DFT results

CaBiSbO4 in Cm, 1 + 1 superlattice
functional: r2SCAN meta-GGA
onset energy of strong light absorption (abs. coeff. 10/μm): 3.553 eV
reflectance at 589 nm: 16.32 %
index of refraction at 589 nm: 2.355
k (589 nm): 0.000
index of refraction at 193 nm: 2.204
k (193 nm): 1.359

rutile (TiO2)
functional: HSEsol
onset energy of strong light absorption (abs. coeff. 10/μm): 4.134 eV
reflectance at 589 nm: 19.15 %
index of refraction at 589 nm: 2.556
k (589 nm): 0.000
index of refraction at 193 nm: 1.714
k (193 nm): 1.666
lab value: refractive index = 2.903 (rutile, at 589 nm, higher of two principal indices)

CuHg2BSe2S2 in P-4, no. 81, 2/2 superlattice
functional: HSE06 hybrid DFT
onset energy of strong light absorption (abs. coeff. 10/μm): 1.999 eV
reflectance at 589 nm: 31.40 %
index of refraction at 589 nm: 3.452
k (589 nm): 0.553
index of refraction at 193 nm: 2.251
k (193 nm): 1.632

Zn2Cd2SeTe3 in R3m, 2 + 2 superlattice
functional: r2SCAN meta-GGA
onset energy of strong light absorption (abs. coeff. 10/μm): 2.691 eV
reflectance at 589 nm: 25.52 %
index of refraction at 589 nm: 3.030
k (589 nm): 0.179
index of refraction at 193 nm: 1.904
k (193 nm): 2.160

BiSbNb2O8 in Cm, no. 8, 2/2 superlattice
functional: r2SCAN meta-GGA
onset energy of strong light absorption (abs. coeff. 10/μm): 3.610 eV
reflectance at 589 nm: 19.85 %
index of refraction at 589 nm: 2.607
k (589 nm): 0.000
index of refraction at 193 nm: 2.023
k (193 nm): 1.679

LaGaTeSe in Pm, no. 6, 2/2 superlattice
functional: TPSS
onset energy of strong light absorption (abs. coeff. 10/μm): 1.804 eV
reflectance at 589 nm: 47.39 %
index of refraction at 589 nm: 5.029
k (589 nm): 1.376
index of refraction at 193 nm: 1.035
k (193 nm): 2.262

TlAgS in P4/nmm, no. 129
functional: M06-2X
onset energy of strong light absorption (abs. coeff. 10/μm): 3.970 eV
reflectance at 589 nm: 20.64 %
index of refraction at 589 nm: 2.665
k (589 nm): 0.000
index of refraction at 193 nm: 2.675
k (193 nm): 1.555

Rb2Sn2AsBi in P3m1, no. 156
functional: r2SCAN meta-GGA
onset energy of strong light absorption (abs. coeff. 10/μm): 1.480 eV
reflectance at 589 nm: 38.55 %
index of refraction at 589 nm: 3.842
k (589 nm): 1.250
index of refraction at 193 nm: 0.838
k (193 nm): 1.425

LuKF4 in P4/mmm, no. 123
functional: DFT (PBEsol)
onset energy of strong light absorption (abs. coeff. 10/μm): 7.777 eV
reflectance at 589 nm: 4.950 %
index of refraction at 589 nm: 1.572
k (589 nm): 0.000
index of refraction at 193 nm: 1.782
k (193 nm): 0.016

AlGaSSe2 in Imm2, no. 44, 1/1 superlattice
functional: RS-DDH
onset energy of strong light absorption (abs. coeff. 10/μm): 4.524 eV
reflectance at 589 nm: 15.20 %
index of refraction at 589 nm: 2.278
k (589 nm): 0.000
index of refraction at 193 nm: 2.892
k (193 nm): 1.496

ZrSnSi2O8 in P2/c, no. 13, 2/2 superlattice
functional: DFT (PBEsol)
onset energy of strong light absorption (abs. coeff. 10/μm): 3.874 eV
reflectance at 589 nm: 14.31 %
index of refraction at 589 nm: 2.217
k (589 nm): 0.000
index of refraction at 193 nm: 2.456
k (193 nm): 0.574

CaBi2O4 in C2/m, no. 12
functional: DFT-LDA
onset energy of strong light absorption (abs. coeff. 10/μm): 3.287 eV
reflectance at 589 nm: 19.61 %
index of refraction at 589 nm: 2.590
k (589 nm): 0.006
index of refraction at 193 nm: 2.312
k (193 nm): 1.567